DFT results

We ran r2SCAN+rVV10 on a free-standing (111) film of 5 cation layers cut from monoclinic (P21/c) ZrO2 (with 4 × (O replaced by NH) on each face per 49 Å² cell) (remark: not checked against measurements; sensitive to the arrangement of H; the k-mesh can miss a band edge) and found that its mean electron affinity χ of the two faces, referenced to the bulk conduction band minimum is 1.45 eV.